Within HSE06 ΔSCF on r2SCAN geometries, a C–Ga defect pair (C_O–Gaᵢ) in monoclinic gallium(III) oxide (charge +3, on the Ga site with 4 O at 1.84 to 1.87 Å and the O site with 3 Ga at 1.84 to 1.94 Å, atom: C with 1 O at 1.56 Å and 3 Ga at 1.91 to 2.01 Å, part of the defect) (remark: such values missed their lab check) is found to have a C 1s XPS chemical shift vs. interstitial C (q = +4) of -7.74 eV.
Within r²SCAN, one impact of a neutral 35 eV Ar atom on (2×1)-reconstructed silicon (100) surface with one fluorine atom bonded to each dimer atom (incident along the normal, aimed at a point 0.1 Å from the highest Si atom, on a line that passes 0.59 Å from F 1.5 Å above the top and 0.10 Å from Si at the top, slab at 0 K) (remark: not checked against measurements; one trajectory, not a mean) is found to have an energy of the relaxed post-impact slab and all outgoing species at rest, relative to the initial slab plus the isolated projectile of 3.33 eV.
Within scalar-relativistic r2SCAN, the hydrogen–chromium neutral-atom pair in isolation (pair energy minus the sum of the isolated-atom energies, lowest state found) (remark: not checked against measurements) is found to have a pair interaction energy at an interatomic distance of 1.2 Å of -0.261 eV and a pair interaction energy at an interatomic distance of 1.3 Å of -1.233 eV.
Within transition-state theory on rev-vdW-DF2//r2SCAN+rVV10, the reaction O-H* + AlMe2(OiPr) → O-AlMe2* + iPrOH (AlMe2(OiPr) = isopropoxodimethylaluminium) at a full inhibitor layer of bis(dimethylamino)dimethylsilane (bound by SiMe2(NMe2)2 + H* → SiC4H12N* + C2H7N; 1.8 per nm²) on amorphous Al₂O₃ surface with an OH density of 7.2 nm⁻² (1.11 nm² periodic slab, gas held at 10 Pa) (remark: not checked against measurements; one patch of a glass that a learned potential made; the slab has a lower form; with estimated vibrations) is found to have a decadic logarithm of the rate coefficient in s⁻¹ for reaction out of the adsorbed state at 250 °C of 1.1.